Computed values

trimethylsilylated amorphous SiO2 (2.1 OSi(CH3)3 nm⁻², 2.1 OH nm⁻²), etch step (*O)3Si(OSi(CH3)3) + HF(g) + HF(g) → (*O)3SiF + HF(g) + Si(CH3)3(OH)(g) (HF replacing OSi(CH3)3, with a second HF as the proton's relay), four-coordinate Si site, Si-O = 1.59/1.61/1.65/1.65 Å in the initial state, 1.59 Å bond dissociates, 1.45 nm² periodic cell; RPBE//r²SCAN+rVV10 (remark: r2SCAN+rVV10 missed its lab check on barriers; one patch of a glass that a learned potential made; one site of one small amorphous model); energy barrier from the adsorbed reactants to the transition state 0.86 eV; transition-state energy relative to the separated reactants 0.82 eV; effective barrier (largest energy rise from an earlier to a later state along the pathway, including desorption) 0.86 eV